Calculated properties

Formula & System & Theory & Remark & Bader charge of Si (ground state) [e] & Bader charge of Si (with the core hole, counting its charge) [e] \\
\hline
hydroxylated α-cristobalite SiO2(101) (single silanols, 4.9 OH/nm²) & surface Si atom (bonded to 3 O, and to C of the adsorbate; 1.7 Å below the adsorbate-free surface's top heavy atom) beside reacted GaMe (split into GaHO (with OH from the slab, with no bond to the surface) and CH3 (on Si)), coverage 0.61 per nm² & r2SCAN on r2SCAN+rVV10 geometries & other products may be lower & 3.13 & 3.01 \\